DFT results

tetragonal Th11O12Te10 [I4/mmm], face: (1 1 12); r²SCAN+rVV10; percentage of total facet area from the {1 1 12} form in the equilibrium morphology: 23 %